Simulation summary

Formula  Space group  System  Theory  Remark  Result
interstitial H near the interface of orthorhombic Hf0.5Zr0.5O2(100) on amorphous SiO2  -  4.1 Å into the orthorhombic Hf0.5Zr0.5O2 from interface 2, bonded to 1 O at charge +1, bonded to 1 Hf + 2 Zr at charge -1  r2SCAN meta-GGA  one site in one model; its depth differs with its charge; the same calculation in HSE06 missed its lab check  transition level above valence band of orthorhombic Hf0.5Zr0.5O2 (+1/-1) 3.38 eV
OH- and NH-terminated β-Si3N4(0001) (6.0 OH/nm², 6.0 NH/nm²)  -  reaction O-H* + MoO2Cl2 → O-MoO2Cl* + HCl at a full inhibitor layer of (dimethylamino)trimethylsilane (bound by SiMe3(NMe2) + H* → SiC3H9* + C2H7N; 2.0 per nm²), less one molecule per cell,, at a gas pressure of 10 Pa, in a 1.50 nm² simulation cell  transition-state theory on r2SCAN+rVV10  not checked against measurements; the slab has a lower form; with estimated vibrations  log10 of the net rate per site in s⁻¹, ignoring competing reactions (250 °C) 0.8; log10 of the net rate per site in s⁻¹, ignoring competing reactions (400 °C) 0.6; log10 of the net rate per site in s⁻¹, ignoring competing reactions (550 °C) 0.5
zircon-type hafnium(IV) silicate  -  vacancy-vacancy pair (V_{Hf}–V_{O}), charge -3, spin 1/2, about Cs symmetry, nucleus: O with 1 Si at 1.60 Å and 1 Hf at 1.97 Å, 4.0 Å from the atom with the most spin  DD-PBE0 on HSE06 geometries  -  isotropic ¹⁷O hyperfine coupling a -2.47 MHz; axial ¹⁷O hyperfine coupling b (A∥ = a + 2b) -1.42 MHz; quadrupole coupling eQVzz/h of ¹⁷O -3.66 MHz; net spin on the atom (in its Voronoi cell) 0.017 electrons
C  Fd-3m  As on C's site next to N on C's site, in its lowest form at each charge  DD-r2SCAN  the pair may not be bound  lowest principal value of the elastic dipole (positive if it expands the crystal) (charge +2, Fermi level at the valence band top) 29.3 eV; middle principal value of the elastic dipole (positive if it expands the crystal) (charge +2, Fermi level at the valence band top) 32.6 eV; highest principal value of the elastic dipole (positive if it expands the crystal) (charge +2, Fermi level at the valence band top) 32.6 eV
the gas-phase dissociative electron attachment e⁻ + InFBr2 → InBr2⁻ + F  -  -  r2SCAN-D4//ωB97X-D3(BJ)  not checked against measurements  thermochemical threshold energy at 0 K 1.21 eV
Rh2Si  Pnma  (102) surface, outer planes as cut: Rh/Rh/Rh/Si at depths of 0.0/0.4/0.9/1.1 Å, axes: 5.5 × 3.9 × 7.4 Å  rev-vdW-DF2  not checked against measurements  surface energy (at mid-range chemical potentials) 2.26 J/m²; surface energy (Si-poor limit) 2.34 J/m²; surface energy (Si-rich limit) 2.19 J/m²
LiNbO3  R3c  LiNbO3-type structure, in tension along [2-1-13], other stresses relaxed  RPBE  -  true tensile stress (at 1% tensile strain) 1.13 GPa; true tensile stress (at 2.5% tensile strain) 2.56 GPa; true tensile stress (at 3.8% tensile strain) 3.51 GPa; true tensile stress (at 4.4% tensile strain) 3.84 GPa; true tensile stress (at 5% tensile strain) 4.08 GPa; true tensile stress (at 5.5% tensile strain) 4.14 GPa
amorphous InGaZnO4 of low density (5.24 g/cm³)  -  O atom (neighbours Ga at 1.82 Å (which has 3 O), Ga at 1.94 Å (5 O), In at 2.08 Å (6 O); 2.68 Å from the defect) at interstitial H (charge -1; as H on metal; nearest metals Ga at 1.6 Å, Zn at 1.7 Å, In at 3.3 Å, Ga at 3.4 Å and In at 3.4 Å)  LAK on r2SCAN geometries  such values missed their lab check; a learned potential made the glass; usually not the lowest form at this charge  quadrupole coupling C_Q of ¹⁷O 3.71 MHz; field-gradient asymmetry η 0.78
gaseous Ni(CH3N(CH3)CHCH(CH3)O)(dmap)  -  dmap: 1-dimethylamino-2-propoxide  ωB97M-V//ωB97X-V  spin-contaminated  ground-state spin multiplicity 2
amorphous SiO2 surface with an OH density of 4.1 nm⁻²  -  reaction Mo(cht)(CO)3 → Mo(cht)(CO)2* + CO (Mo(cht)(CO)3 = tricarbonyl(cycloheptatriene)molybdenum) at a full inhibitor layer of (dimethylamino)trimethylsilane (bound by SiMe3(NMe2) + H* → SiC3H9* + C2H7N; 2.8 per nm²), 1.45 nm² supercell  r2SCAN+rVV10  not checked against measurements; one patch of a glass that a learned potential made; the slab has a lower form  reaction energy (from the separated reactants to the separated products) 1.59 eV
bilayer of α-In2Se3-type In2S3 (fourfold side down) on α-In2Se3-type In2S3 (fourfold side up) in AcBbA BaAcB stacking  -  stacking notation starts at the bottom, capitals mark anions  rev-vdW-DF2  not checked against measurements; a layer's own planes slip at some shifts, so it may keep its form only by symmetry  valence band maximum relative to the vacuum above -7.187 eV; conduction band minimum relative to the vacuum above -6.279 eV
gas-phase reaction SeH(NEtMe) → SeH(NHMe) + C2H4  -  -  r2SCAN-D4//PBE0-D3(BJ)  not checked against measurements  activation enthalpy at 298 K (one step) 238.7 kJ/mol
MeSH adsorbed on W(110), with half a layer of O in threefold hollows (2×1)  -  non-dissociative adsorption, θ = 0.88 nm⁻²  RPBE  not checked against measurements; at best metastable, as a reacted form is lower in r2SCAN+rVV10  adsorption energy (negative if bound) -0.21 eV
CsCl-type IrAl 1/2[1 -1 1](3 1 0) antiphase boundary  -  -  PBEsol + Landauer transport  the same calculation in r2SCAN missed its lab check on pure metals' clean boundaries  specific resistance 3.13 fΩ m²; mean electron reflection probability 51.2 %; Landauer conductance per area 0.1633 ×10¹⁵ S/m²
titanium monosilicide  Pnma, orthorhombic  V_Si–F complex, nearest neighbors of F: 3 Ti  r2SCAN meta-GGA  rough, from a coarse k-mesh  relaxation volume -0.5 Å³
silicon (100) surface (2×1) whose dimers each carry one hydrogen atom and one OH group, with all the groups on the same side of the row  -  Cl atom (bonded to Si of the surface; one of 2 alike) of reacted Cl2 (split into 2 × Cl (on Si)), θ = 0.85 nm⁻²  PBEsol ΔSCF on r2SCAN+rVV10 geometries  other products may be lower  core-level Cl 2p3/2 binding energy (from the vacuum level of the adsorbate-free surface, calibrated to one measured line) 203.74 eV
monoclinic (P21/c) ZrO2 with Ca on 6.25% of the cation sites and W on 6.25% of the cation sites  -  stress-free, one quasi-random Zr28Ca2W2O64 cell  r2SCAN+rVV10  -  effective coordination number of O 3.3; mean bond length of O 2.128 Å
amorphous Ga-Zn-O with Ga:Zn = 1:2  -  O atom (neighbours Ga at 1.80 Å (which has 4 O), Zn at 2.02 Å (4 O), Zn at 2.02 Å (5 O)), non-defective cell, melt-quench realization 2  r2SCAN meta-GGA  not checked against measurements; a learned potential made the glass  initial-state O 1s binding-energy shift (relative to its element's mean in the defect-free film) -0.04 eV
Li5Sn2  R-3m, rhombohedral  after r2SCAN structural relaxation  r2SCAN meta-GGA  -  ballistic conductance per area (across the (0001) plane) 0.289 ×10¹⁵ S/m²; ballistic conductance per area (across the (10-10) plane) 0.315 ×10¹⁵ S/m²; ballistic conductance per area (across the (11-20) plane) 0.309 ×10¹⁵ S/m²; ballistic conductance per area (across the (10-11) plane) 0.317 ×10¹⁵ S/m²
[Sn(NH3)2(OH)(H2O)]+ in water  -  seesaw geometry, singlet state  ωB97M-V/SMD//B3LYP-D4 with 12 explicit outer waters  -  total intrinsic atomic orbital charge on the outer waters 0.00 e
amorphous In-Ga oxide (In:Ga = 2:1)  -  O atom (bonded to 1 In and 3 Ga at 1.95 to 2.27 Å), defect-free, quenched sample 2  LAK on r2SCAN geometries  such values missed their lab check; a learned potential made the glass  quadrupole coupling C_Q of ¹⁷O -2.35 MHz
reaction Al(CH3CH(CH2)CH3)3Br* + TiBr3* → Al(CH3CH(CH2)CH3)2Br* + Ti(CH3CH(CH2)CH3)Br3* on Al-terminated γ-TiAl(110)  -  -  rev-vdW-DF2  this method missed its lab check  activation barrier from the separately adsorbed reactants 0.72 eV
Hf2In5  P4/mbm, tetragonal  after r2SCAN structural relaxation  PBEsol + Boltzmann transport with a constant mean free path  the same calculation in r2SCAN missed its lab check; so anisotropic that a polycrystal's value can lie far from the mean  ordinary weak-field Hall coefficient at 295 K (negative if electron-like) (field along a) 10.1 ×10⁻¹⁰ m³/C; ordinary weak-field Hall coefficient at 295 K (negative if electron-like) (field along c) 2.25 ×10⁻¹⁰ m³/C; ordinary weak-field Hall coefficient at 295 K (negative if electron-like) (averaged over directions) 7.47 ×10⁻¹⁰ m³/C
dissociation step *SiHN(CH3)2 → *N(CH3)2 + *SiH on the (321) facet of Mo  -  -  harmonic transition-state theory on rev-vdW-DF2  this method missed its lab check on barriers; further bonds break past the saddle  log10 of the forward rate constant in s⁻¹ (200 °C) 10.5; log10 of the forward rate constant in s⁻¹ (300 °C) 11.0; log10 of the forward rate constant in s⁻¹ (400 °C) 11.3; log10 of the backward rate constant in s⁻¹ (300 °C, per site at unit coverages) 3.6
Ru(0001) slab carrying a complete H adlayer in the fcc hollows  -  reaction Ru(EtCp)2 → C14H17Ru* + H* (by C-H scission; Ru(EtCp)2 = bis(ethylcyclopentadienyl)ruthenium), at a gas pressure of 10 Pa, in a 1.01 nm² simulation cell  transition-state theory on rev-vdW-DF2//r2SCAN+rVV10  this method missed its lab check on sticking probabilities; another reaction may be faster  Arrhenius activation energy of the reaction from the adsorbed state (250 °C) 1.60 eV; log10 of the rate constant of the reaction from the adsorbed state in s⁻¹ (250 °C) -3.3; log10 of the reverse rate constant in s⁻¹ (250 °C) 12.8; log10 of the reaction probability per collision (250 °C) -13.2
single gas-phase pair of neutral Fe and Y atoms  -  b = 0 trajectory on the lowest electronic state found, as a function of relative translational energy  scalar-relativistic PBE0  not checked against measurements  distance of closest approach (at 1 eV) 1.683 Å; distance of closest approach (at 3 eV) 1.579 Å; distance of closest approach (at 10 eV) 1.405 Å; distance of closest approach (at 30 eV) 1.222 Å; distance of closest approach (at 100 eV) 0.996 Å; distance of closest approach (at 300 eV) 0.797 Å
LaRh2P2  P4/nmm  r2SCAN structure  r2SCAN with spin–orbit coupling + Boltzmann transport with a constant mean free path  the same calculation in r2SCAN missed its lab check; so anisotropic that a polycrystal's value can lie far from the mean  apparent carrier density from the size of the mean Hall coefficient at 295 K 1.21 ×10²² cm⁻³; Hall mobility at 295 K per nm of mean free path 2.65 cm²/(V s)
rhombohedral lanthanum aluminium oxide  -  Ge dopant on an Al site (Ge_{Al}), ground-state structure at each charge state q  DD-r2SCAN  rough, as the host's stress is far from linear; not checked against measurements  lowest principal value of the elastic dipole (positive if it expands the crystal) (charge +1, Fermi level at the valence band top) 1.6 eV; middle principal value of the elastic dipole (positive if it expands the crystal) (charge +1, Fermi level at the valence band top) 1.9 eV; highest principal value of the elastic dipole (positive if it expands the crystal) (charge +1, Fermi level at the valence band top) 1.9 eV
the reaction AlH2(N(CH3)2)* → AlH(N(CH3)2)* + H* on Al-terminated Al3Ti(110)  -  -  r2SCAN+rVV10//rev-vdW-DF2  the same calculation in rev-vdW-DF2 missed its lab check  activation barrier from the adsorbed reactant 0.43 eV; energy of the transition state relative to the gas-phase reactant -2.09 eV
gaseous P(tBu)Cl2⁺  -  doublet, cation of: (tert-butyl)dichlorophosphine  ωB97X-D3(BJ)  -  P-C distance (center to ligand) 1.845 Å; P-Cl distance (center to ligand) 1.957 Å; C-P-Cl angle 112 degrees; Cl-P-Cl angle 109 degrees
loss of Br⁻ from gaseous ZrCl3Br⁻ to give ZrCl3  -  -  ωB97M-V//ωB97X-D3(BJ)  not checked against measurements  dissociation energy at 0 K 2.62 eV
amorphous Ga-Zn oxide (Ga:Zn = 1:1)  -  H atom (neighbours Ga at 1.70 Å (which has 3 O), Zn at 1.70 Å (3 O); nearest O at 2.61 and 2.76 Å) at an O vacancy holding one H (charge 0; as H on metal; the missing O was bonded to 2 Ga and 2 Zn; nearest metals Zn at 1.9 Å, Ga at 2.1 Å, Ga at 2.1 Å, Zn at 2.3 Å and Zn at 3.2 Å)  LAK on r2SCAN geometries  not checked against measurements; a learned potential made the glass; this form is never the stable one in HSE06  isotropic ¹H hyperfine coupling 28.6 MHz; principal ¹H hyperfine value (smallest in size) 26.1 MHz; principal ¹H hyperfine value (middle in size) 26.4 MHz; principal ¹H hyperfine value (largest in size) 33.2 MHz